With HSE06 + spin-orbit coupling, we obtain for monoclinic Rh2BaSi9 [C2/c, No. 15] an undoped Seebeck coefficient at 600 K in the density-of-states scattering model of 9 μV/K.
Calculations on monoclinic SnHgCu2Te2S2 [C2, No. 5] with r²SCAN+rVV10 yield an absolute value of the nuclear quadrupole coupling constant of mercury of 35.8 MHz and a highest ν_NQR(Hg) of 17.9 MHz.
With G0W0 and the Bethe-Salpeter equation, for the lowest exciton, which may be dark or indirect, we obtain for zircon-type VNdO4 (using the r²SCAN-relaxed structure) (remark: 4f levels left out) a computed optical band gap energy of 3.98 eV. Measurements on it find an optical gap of 3.72 eV (zircon, single crystal, 298 K, UV-vis absorption).
Calculations on monoclinic AuCu3Pt [C2/c, No. 15] with DFT (r2SCAN) yield a Vzz(Pt) of -6.67 ×10²¹ V/m², an asymmetry parameter of the electric field gradient at Pt of 0.98, a Vzz(Au) of -13.4 ×10²¹ V/m², an asymmetry parameter of the electric field gradient at Au of 0.79, an absolute value of the nuclear quadrupole coupling constant of gold of 177 MHz and a highest ν_NQR(Au) of 97.2 MHz.
With DFT (r2SCAN), we obtain for the 193Ir Mössbauer spectrum of cubic GaZnIrCo [F-43m, No. 216] an Ir quadrupole splitting of 0.05 mm/s, a Vzz(Ir) of 0.34 ×10²¹ V/m² and an asymmetry parameter of the electric field gradient at Ir of 0.00.
With DFT (r2SCAN), we obtain for the 197Au Mössbauer spectrum of rhombohedral Au2SiSb [R-3m, No. 166] an Au quadrupole splitting of 0.05 mm/s, a Vzz(Au) of 0.52 ×10²¹ V/m² and an asymmetry parameter of the electric field gradient at Au of 0.00.
Calculations on Rb3CrF7 [P4/mbm] with r²SCAN + spin-orbit coupling yield an orbital magnetic moment of chromium with spins along c of -0.044 Bohr magnetons and a chromium orbital moment m_orb for S ∥ a of -0.023 Bohr magnetons.
Calculations on Zr74Mo26 glass with DFT (r2SCAN) (remark: a learned potential made the glass) yield an elastic modulus of 56.131 GPa.
Calculations on tetragonal Pt3MnTi2 [P4/mmm, No. 123] with r²SCAN + spin-orbit coupling yield an orbital magnetic moment of manganese with spins along c of 0.020 Bohr magnetons and a manganese orbital moment m_orb for S ∥ a of 0.016 Bohr magnetons.
Calculations on the 193Ir Mössbauer spectrum of orthorhombic IrHf2Si2 [Immm, No. 71] with DFT (r2SCAN) yield an Ir quadrupole splitting of 1.70 mm/s, a Vzz(Ir) of 11.0 ×10²¹ V/m² and an asymmetry parameter of the electric field gradient at Ir of 0.11.
With DD-RSH-CAM, we obtain for H at an interstitial site (H_i) in trigonal CuYTe2 [P3m1, No. 156] a (1+/1-) thermodynamic transition level above the valence band edge of 0.28 eV and a (1+/1-) thermodynamic transition level below the conduction band edge of 0.92 eV.
Calculations on orthorhombic Al9Pt2Y3 [Immm, No. 71] with DFT (r2SCAN) yield a Vzz(Pt) of -6.84 ×10²¹ V/m² and an asymmetry parameter of the electric field gradient at Pt of 0.19.